Computed values

## Hf2ScMgN (P4/mmm, no. 123)
PET-MAD-S 1.6 (machine-learned potential) results
ΔHf: -0.78 eV atom⁻¹

## PtZrSi (Pnma, no. 62)
SCAN results
remark: doubtful: it includes the strain energy of another functional's geometry
ΔHf: -1.36 eV atom⁻¹

## Sr2CaNi3Si6 (C2/m)
TM results
ΔHf: -0.60 eV atom⁻¹

## PbCu2MgTe4 (I-42m, no. 121)
PET-OMat-S (machine-learned potential) results
ΔHf: -0.27 eV atom⁻¹